Calculated properties

With HSE06, we obtain for YSr$_{2}$O$_{3}$ (P$\bar{3}$m1) (P$\bar{3}$m1 chemical order, 17% hetero-pairs) (remark: doubtful: it includes the strain energy of another functional's geometry) an E − E(P$\bar{3}$m1 order, 33% unlike pairs) of 2.936 meV/atom.
Calculations on KFr$_{2}$I$_{3}$ (P$\bar{3}$m1) (P3m1 chemical order, 33% hetero-pairs) with HSE06 yield an E − E(P$\bar{3}$m1 order, 33% unlike pairs) of 0.469 meV/atom.
Calculations on Y3As2Bi (P-3m1) (P3m1 order with 33% unlike pairs) with LDA (remark: doubtful: it includes the strain energy of another functional's geometry) yield an E − E(P$\bar{3}$m1 order, 33% unlike pairs) of -0.025 meV/atom.